Simulation summary

Formula, Case, Method, Remark, Result
lone Pt atom adsorbed on Cu(110) with both in-plane lattice constants expanded by 1.5%, -, transition-state theory on r2SCAN+rVV10, "not checked against measurements; the prefactor is assumed, and may be tenfold off", Γ_ex per path for adatom exchange with a surface atom at 25 °C 1.5e+06 s⁻¹; Γ_ex per path for adatom exchange with a surface atom at 100 °C 2.5e+07 s⁻¹; Γ_ex per path for adatom exchange with a surface atom at 250 °C 6.3e+08 s⁻¹; Γ_ex per path for adatom exchange with a surface atom at 400 °C 3.7e+09 s⁻¹
β-Si3N4, "nearest-neighbor Hf_Si–O_i pair, total spin moment of 1 μB in the -1 charge state and 0 μB in the -2 charge state, with a metastable structure in the -2 charge state", HISS, one charge is never the lowest (negative U); such values missed their lab check, "vertical emission energy for recombination of a conduction band electron with the defect in charge state -1 2.18 eV; vertical electron photoionization energy of the defect in charge state -2 5.19 eV; vertical luminescence energy for valence-band hole capture, initial defect charge -2 1.43 eV; optical ionization energy (vertical) for hole detrapping from charge -1 4.44 eV"